Calculated properties

At the DFT-r2SCAN level, an O atom (bonded to 3 In; 2.82 Å from the defect) at an O vacancy holding two H (charge 0; as two H on metals; the missing O was bonded to 3 In; nearest metals In at 1.9 Å, In at 2.2 Å, In at 2.3 Å, Zn at 2.9 Å and Zn at 3.2 Å) in amorphous 4:2:3 indium-gallium-zinc oxide (remark: such values missed their lab check; a learned potential made the glass; the sign means little, as η is near 1) shows a ¹⁷O NMR quadrupolar coupling parameter C_Q of 5.07 MHz and an electric-field-gradient (EFG) asymmetry η of 0.92.
At the DD-PBE0 level, O_i in low-density a-InGaZnO4 (ρ = 5.24 g/cm³) (EF = E_CBM, μ_O = ½E(O2), peroxide site, bond lengths at q = 0: O(1)–Ga 1.89 Å, O(1)–Zn 2.11 Å, O(2)–Ga 1.93 Å, O(2)–Zn 2.18 Å) (remark: a learned potential made the glass; not checked against measurements, and a related check on crystals missed; one site in one model) shows a formation energy of the defect in the 0 charge state of 0.69 eV and a formation energy of the defect in the -2 charge state of -2.50 eV.
At the r²SCAN ΔSCF on r²SCAN+rVV10 geometries level, a surface Ru atom (bonded to 9 Ru, and to Ru of the adsorbate; level with the adsorbate-free surface's top heavy atom) beside the adsorbed product of the step RuO4 → RuO3* + O* on adsorbate-free Ru (0001) facet (surface concentration Γ = 0.99 nm⁻²) (remark: its lab check passed, but had no case like this; the product may have lower forms) shows a Ru 3d5/2 core-level binding energy (CLBE, Fermi-level reference, aligned to one measured peak) of 279.72 eV, a XPS chemical shift of Ru 3d5/2 from the substrate component of -0.27 eV, an initial-state contribution to the Ru 3d5/2 core-level shift relative to the substrate peak of -0.20 eV and a final-state component of the Ru 3d5/2 CLS (referenced to the substrate line) of -0.07 eV.
According to RPBE-D3//r²SCAN+rVV10, GeMe4 adsorbed on hydroxylated α-Al2O3(0001), with 15.3 bridging OH per nm² (intact molecule, surface coverage 0.73 nm^-2) (remark: not checked against measurements) has an adsorption energy (negative if bound) of -0.53 eV.